Simulation summary

anion-substituted WZ Zn$_{0.67}$Mg$_{0.33}$O ([S] = 8.33% of anions) (zero stress, one Zn$_{32}$Mg$_{16}$O$_{44}$S$_4$ special quasirandom structure (SQS)) was studied in HSE06 (remark: not checked against measurements), where its longitudinal sound speed along c at open circuit equals 6.78 km/s.